Within r²SCAN with HSE06 band edges, a chlorine-on-carbon substitution (Cl_C) in zinc-blende SiC (in the growth that favours it most, with chemical potentials relative to the elements of -1.8 eV for Cl and -0.59 eV for C) (remark: not converged with the cell's size; an unsure finite-size correction; not checked against measurements) is found to have a defect formation energy at the valence band maximum (q = +3) of 1.11 eV and a formation energy (EF = Eg/2) of 4.45 eV.
Ir on Si's site in α-quartz SiO2 (P3221) (charge -3, spin 1, about C1 symmetry, nucleus: O with 1 Si at 1.56 Å and 1 Ir at 2.00 Å, 2.0 Å from the atom with the most spin) was studied in DD-PBE0 on HSE06 geometries (remark: the ground state is unsure), where its isotropic ¹⁷O hyperfine constant A_iso equals 0.77 MHz, its axial component of the ¹⁷O hyperfine tensor, (A∥ − A_iso)/2 equals -4.31 MHz, its ¹⁷O quadrupole coupling constant equals -5.41 MHz and its Voronoi spin population of the atom equals 0.063 electrons.
cubic rocksalt (B1) AlN with calcium and hafnium substituting 16.7% and 16.7% of the cations, respectively (stress-free, one quasi-random Al32Ca8Hf8N48 cell) was studied in DFT (r2SCAN) (remark: the same calculation in r2SCAN+rVV10 missed its lab check), where its energy relative to the wurtzite-type (B4) structure equals 257.1 meV per formula unit.
Within DFT (r2SCAN), a Ga atom (bonded to 4 O; 2.35 Å from the defect) at interstitial H (charge -1; as H on metal; nearest metals Zn at 1.6 Å, In at 2.1 Å, Ga at 2.3 Å, Ga at 2.9 Å and Ga at 3.0 Å) in melt-quenched amorphous InGaZnO4 (quench rate 270 K/ps) (remark: not checked against measurements; a learned potential made the glass; usually not the lowest form at this charge; without the cell's charged background, about 0.2 eV higher per unit of positive charge; with the core hole its sign may differ) is found to have an initial-state Ga 1s binding energy relative to the average for gallium in the defect-free film of -0.03 eV and an initial-state Ga 1s core-level binding energy shift relative to the same atom in the defect-free structure of -0.06 eV.
Cu occupying an interstitial site at a (111) extrinsic fault in Ge (Fd-3m) (charge +1) was studied in HSE06 on r²SCAN geometries (VASP) (remark: not checked against measurements), where its minimum segregation energy over sites in or beside the fault (negative for attraction) equals -0.062 eV.
The copper–vacancy pair (V_Ta–Cu_Ta) in bcc Ta (in the lowest form on its migration path) was studied in RPBE (remark: the same calculation in PBEsol missed its lab check), where its Ω_rel equals -13.8 Å^3.
Within RPBE on rescaled r²SCAN geometries, a free-standing 1.43 nm thick (0001) film of MoP (P-6m2) (9 atomic layers, both faces Mo-terminated, 300 K, current along [1-100]) (remark: not checked against measurements) is found to have a width-normalized ballistic conductance of 11.1 G₀/nm, a ballistic conductance normalised to cross-sectional area of 0.600 ×10¹⁵ S/m², a ballistic conductance per unit area relative to bulk of 1.00 and a σ/σ_bulk in the constant relaxation time approximation with τ = τ_bulk of 0.592.
An ordered monolayer of the thiol C12H26S (R-SH → RS* + ½ H2, R = dodecyl) on clean molybdenum (110) surface (4.77 molecules per nm², 1 per cell) was studied in rev-vdW-DF2 (remark: this kind of calculation missed its lab check), where its film thickness from the topmost atom of the uncoated substrate to the topmost atom of the monolayer, ignoring hydrogen equals 14.8 Å.
The reaction C8H17S* → C8H17* + S* at a full inhibitor layer of 1-octanethiol (bound by OctSH → C8H17S* + ½ H2; 6.1 per nm²) on bare Cu(111) (1.48 nm² cell) was studied in transition-state theory on rev-vdW-DF2//r²SCAN+rVV10 (remark: r2SCAN+rVV10 missed its lab check on layers' densities and losses), where its Arrhenius activation energy in the forward direction at 250 °C equals 1.40 eV, its log10(kf/s⁻¹) at 250 °C equals -0.5 and its log10 of the forward turnover frequency in s⁻¹ at 250 °C, neglecting the reverse reaction equals -0.5.
Within B3LYP-D4/C-PCM with no outer waters, [Cu(C2H7NO)2]+ in aqueous media (linear, singlet, ligand bound by 2 amine N, protonated at alcohol O ×2; ligand, in any protonation state: ethanolamine) is found to have a Cu–N coordination bond length for the ligand's amine group of 1.941 Å.
Within HSE06 + Boltzmann transport with a constant mean free path, HfNi3 (R-3m) (r2SCAN structure) (remark: not checked against measurements) is found to have a transverse orbital magnetoresistance Δρ/ρ at Bλ = 100 T nm (averaged over three axes) of 1.0 %, a transverse orbital magnetoresistance Δρ/ρ at Bλ = 1000 T nm (averaged over three axes) of 39 %, a longitudinal orbital MR (three-axis average, field × mean free path = 100 T nm) of 0.39 % and a longitudinal orbital MR (three-axis average, field × mean free path = 1000 T nm) of 11 %.
A Ga atom (bonded to 4 O; to 5 O without the defect; 2.16 Å from the defect) at an O vacancy holding two H (charge +2; as one H on metal and a hydroxyl; the missing O was bonded to 1 In and 2 Ga; nearest metals In at 2.0 Å, Ga at 2.2 Å, Ga at 2.2 Å, Ga at 3.2 Å and In at 3.3 Å) in amorphous indium-gallium oxide (1:1 In:Ga) was studied in DFT (r2SCAN) (remark: not checked against measurements; a learned potential made the glass; the structure isn't a minimum in HSE06; without the cell's charged background, about 0.2 eV higher per unit of positive charge; with the core hole its sign may differ), where its initial-state Ga 1s binding energy relative to the average for gallium in the defect-free film equals 0.53 eV and its initial-state Ga 1s core-level binding energy shift relative to the same atom in the defect-free structure equals 0.22 eV.
the gas-phase reaction Si(CH3)3(OCH3) + B(OH)(OSiH3)2 → Si(CH3)3(OB(OSiH3)2) + CH3OH (second reactant: a molecular model of boron's hydroxyl; surface modeled: silica) was studied in ωB97M-V//ωB97X-D3(BJ) (remark: not checked against measurements), where its enthalpy change of the reaction at 298 K equals -10.1 kJ mol⁻¹, its free enthalpy of reaction ΔrG at 100 °C and 1 bar equals -2.9 kJ mol⁻¹, its free enthalpy of reaction ΔrG at 200 °C and 1 bar equals -0.5 kJ mol⁻¹, its free enthalpy of reaction ΔrG at 300 °C and 1 bar equals 2.0 kJ mol⁻¹ and its free enthalpy of reaction ΔrG at 400 °C and 1 bar equals 4.6 kJ mol⁻¹.
the third intermediate in the aqueous cleavage of the Sn-O bond of Sn(OH)3-OGa(OH)2(H2O) (a cluster model of an oxide of In, Ga, Zn or Sn, such as IGZO or ITO) by H3PO4 (3 further explicit waters, etchant at 1 mol/L, a path on which the metal first binds the new group; at this point: with the bond whole and a new group other than water on the metal) was studied in ωB97M-V/SMD//B3LYP-D4, where its Wiberg bond index (WBI) for the Sn-O bond to the departing group equals 0.35, its IAO charge on the central Sn atom equals 1.96 e and its IAO partial charge of the leaving oxygen atom equals -0.83 e.
Within transition-state theory on r²SCAN+rVV10 (no better than guessing on published processes), the initial uptake of tricarbonyl(cycloheptatriene)molybdenum after the inhibitor bis(dimethylamino)dimethylsilane (100 Pa; a layer with a one-molecule gap in each cell wherever it stays) on clean Mo(110) surface versus an a-SiO2 surface with 4.1 OH groups per nm² (precursor at 10 Pa) (remark: this method missed its lab check on sticking probabilities; first steps on ideal surfaces, not a film's selectivity; one patch of a glass that a learned potential made; the limits are for a further step that takes 1 s or no time; the slab has a lower form; this approach missed its lab check on selectivity; uptake on Mo(110) may be too high; uptake on SiO2 is rough) is found to have a minimum log10 ratio of the uptake rate on Mo(110) to that on SiO2 at 150 °C of 15.1, a minimum log10 ratio of the uptake rate on Mo(110) to that on SiO2 at 250 °C of 13.2, a minimum log10 ratio of the uptake rate on Mo(110) to that on SiO2 at 350 °C of 11.9, an upper bound on log10 of the uptake-rate ratio, Mo(110) to SiO2, at 150 °C of 17.3, an upper bound on log10 of the uptake-rate ratio, Mo(110) to SiO2, at 250 °C of 16.6 and an upper bound on log10 of the uptake-rate ratio, Mo(110) to SiO2, at 350 °C of 14.6.
Within RPBE//rev-vdW-DF2, *CH2CCCHCHC + *O → *CHCCCHCHC + *OH on Rh(211) is found to have an Ea relative to separately adsorbed reactants of 1.38 eV.